Simulation summary

At the r2SCAN+U level, Sr₂MnWO₆ in P2₁/c, No. 14 shows an average net Bader charge per Sr atom of 1.64 e, an average net Bader charge per Mn atom of 1.57 e, an average net Bader charge per W atom of 3.17 e and an average net Bader charge per O atom of -1.34 e.
According to DFT (r2SCAN), Y₄BSeS₂ in I-4m2, No. 119 has an electronic DOS at the Fermi energy of 0.24 per eV per atom.
According to DFT (r2SCAN), Hf₂Ti₄In₃ in C2/m, No. 12 has an average volume per atom of 19.8 Å3/atom.
At the DFT (r2SCAN) level, Ba₄Sr₄Mg in I4/m, No. 87 shows an average net Bader charge per Ba atom of 0.62 e, an average net Bader charge per Sr atom of -0.23 e and an average net Bader charge per Mg atom of -1.58 e.
At the DFT (r2SCAN) level, RbVO2(HPO4) in Pbca shows a Rb-site Vzz of 3.06 ×10²¹ V/m², an asymmetry parameter of the electric field gradient at Rb of 0.90, a Rb quadrupolar coupling constant CQ (absolute value) of 9.87 MHz, a highest NQR transition frequency for Rb of 5.56 MHz, a V-site Vzz of -5.97 ×10²¹ V/m² and an asymmetry parameter of the electric field gradient at V of 0.41.
At the DFT (r2SCAN) level, Sc₈Rh₂Al in Imm2, No. 44 shows an interband ε2 at 3 eV of 12 and an interband ε2 at 5 eV of 6.7.
According to DFT (r2SCAN), Ca₂MgSn₂ in P4/mbm, No. 127 (remark: metallic, and in good metals electrons carry most of the heat) has a ratio of bulk modulus to shear modulus of 1.44, a longitudinal wave velocity of 4.56 km/s, a sound velocity vT (shear mode) of 2.74 km/s, a Debye sound velocity vD of 3.03 km/s, a characteristic Debye temperature Θ of 295 K and a κ_min of 0.60 W m⁻¹ K⁻¹.
According to DFT (r2SCAN), Sr2NdCu2NbO8 in I4/mcm has a ratio of bulk modulus to shear modulus of 1.82, a longitudinal wave velocity of 6.30 km/s, a sound velocity vT (shear mode) of 3.55 km/s, a Debye sound velocity vD of 3.95 km/s, a characteristic Debye temperature Θ of 505 K and a κ_min of 1.4 W m⁻¹ K⁻¹.